Computed values

RbCu4P2 (R-3m) by r2SCAN → plasma frequency 3.99 eV, root-mean-square Fermi velocity 6.77 ×10⁵ m/s, interconnect figure of merit ρλ 22.2 ×10⁻¹⁶ Ω m², ħω_p,min 0.22 eV, largest principal value of ωp 4.89 eV, product of resistivity and electron mean free path along the most favourable axis 14.8 ×10⁻¹⁶ Ω m²
V-Fe-Ni compound VFeNi2 (P4/mmm) by r2SCAN → plasma frequency 3.21 eV, root-mean-square Fermi velocity 2.53 ×10⁵ m/s, interconnect figure of merit ρλ 15.7 ×10⁻¹⁶ Ω m², ħω_p,min 3.04 eV, largest principal value of ωp 3.54 eV, product of resistivity and electron mean free path along the most favourable axis 13.7 ×10⁻¹⁶ Ω m²
Tm-Zn compound Tm6Zn23 (Fm-3m) by r2SCAN → plasma frequency 3.42 eV, root-mean-square Fermi velocity 5.04 ×10⁵ m/s, interconnect figure of merit ρλ 22.9 ×10⁻¹⁶ Ω m²
Mg-Co-Al compound MgCo3Al2 (P4/mmm) by r2SCAN → plasma frequency 4.16 eV, root-mean-square Fermi velocity 4.98 ×10⁵ m/s, interconnect figure of merit ρλ 14.6 ×10⁻¹⁶ Ω m², ħω_p,min 3.56 eV, largest principal value of ωp 4.43 eV, product of resistivity and electron mean free path along the most favourable axis 12.8 ×10⁻¹⁶ Ω m²